Ag2AlBS4 (I-4) was studied in r2SCAN, where its electron density of states mass equals 0.26 m_e, its effective density of conduction states at 300 K equals 3.3e+18 per cm³, its distance to the next conduction band equals 0.12 eV, its hole mass equals 1.1 m_e, its hole density of states mass equals 2.8 m_e and its effective density of valence states at 300 K equals 1.2e+20 per cm³. Within r2SCAN+rVV10, C22H26N4O2S2 (P-1) is found to have an electron density of states mass of 6.8 m_e, an effective density of conduction states at 300 K of 4.4e+20 per cm³, a distance to the next conduction band of 0.02 eV, a hole mass of 34 m_e, a hole density of states mass of 12 m_e and an effective density of valence states at 300 K of 1.1e+21 per cm³. CaZnCoF6 (P-31c) was studied in r2SCAN+U, where its electron density of states mass equals 12 m_e, its effective density of conduction states at 300 K equals 1e+21 per cm³, its distance to the next conduction band of its spin equals 0.00 eV, its distance to the conduction bottom of the other spin equals 0.30 eV, its hole density of states mass equals 28 m_e and its effective density of valence states at 300 K equals 3.7e+21 per cm³. GaSbO3 (R-3) was studied in r2SCAN+rVV10, where its electron density of states mass equals 4.4 m_e, its effective density of conduction states at 300 K equals 2.3e+20 per cm³, its distance to the next conduction band equals 0.81 eV, its hole mass equals 0.99 m_e, its hole density of states mass equals 0.93 m_e and its effective density of valence states at 300 K equals 2.2e+19 per cm³. Rb6ZnS4 (P6_3mc) was studied in r2SCAN+rVV10, where its electron density of states mass equals 0.41 m_e, its effective density of conduction states at 300 K equals 6.6e+18 per cm³, its distance to the next conduction band equals 1.16 eV, its hole mass equals 7.3 m_e, its hole density of states mass equals 9.4 m_e and its effective density of valence states at 300 K equals 7.2e+20 per cm³. Co2GeO3 (P-1) was studied in r2SCAN+U, where its electron density of states mass equals 3.6 m_e, its effective density of conduction states at 300 K equals 1.7e+20 per cm³, its distance to the next conduction band of its spin equals 0.13 eV, its hole mass equals 1.7 m_e, its hole density of states mass equals 2.3 m_e and its effective density of valence states at 300 K equals 9e+19 per cm³. Within r2SCAN+rVV10, LaNdCl6 (P-6) is found to have an electron density of states mass of 23 m_e, an effective density of conduction states at 300 K of 2.8e+21 per cm³, a distance to the next conduction band of 0.08 eV, a hole mass of 2.7 m_e, a hole density of states mass of 6.1 m_e and an effective density of valence states at 300 K of 3.8e+20 per cm³. Within r2SCAN+rVV10, K3Ho2ErSe6 (C2/m) is found to have an electron density of states mass of 1.3 m_e, an effective density of conduction states at 300 K of 3.9e+19 per cm³, a distance to the next conduction band of 0.39 eV, a hole mass of 0.68 m_e, a hole density of states mass of 1.3 m_e and an effective density of valence states at 300 K of 3.9e+19 per cm³. Li3Dy2TmSe6 (C2/m) was studied in r2SCAN, where its electron density of states mass equals 1.2 m_e, its effective density of conduction states at 300 K equals 3.1e+19 per cm³, its distance to the next conduction band equals 0.57 eV, its hole mass equals 0.77 m_e, its hole density of states mass equals 2.2 m_e and its effective density of valence states at 300 K equals 8.1e+19 per cm³. Sr2B2O5 (P-1) was studied in r2SCAN, where its electron density of states mass equals 0.56 m_e, its effective density of conduction states at 300 K equals 1.1e+19 per cm³, its distance to the next conduction band equals 1.16 eV, its hole mass equals 7.2 m_e, its hole density of states mass equals 6.5 m_e and its effective density of valence states at 300 K equals 4.2e+20 per cm³. Ho2S3 (Pnma) was studied in r2SCAN, where its electron density of states mass equals 0.45 m_e, its effective density of conduction states at 300 K equals 7.7e+18 per cm³, its distance to the next conduction band equals 0.90 eV, its hole mass equals 0.75 m_e, its hole density of states mass equals 0.82 m_e and its effective density of valence states at 300 K equals 1.9e+19 per cm³. Within r2SCAN, V4O5(AsO4)2 (P1) is found to have an electron density of states mass of 6.9 m_e, an effective density of conduction states at 300 K of 4.6e+20 per cm³, a distance to the next conduction band of its spin of 0.24 eV, a hole mass of 33 m_e, a hole density of states mass of 13 m_e and an effective density of valence states at 300 K of 1.1e+21 per cm³.